Computed values

bare W(110), NH3 adsorbed on a full inhibitor layer of bis(dimethylamino)dimethylsilane (bound by SiMe2(NMe2)2 → SiC4H12N* + C2H6N*; 1.3 per nm²), 1.48 nm² cell by r2SCAN+rVV10 -> closest N···W contact, N of the molecule to W of the surface 2.25 angstrom, net QTAIM (Bader) charge of the adsorbed species 0.05 e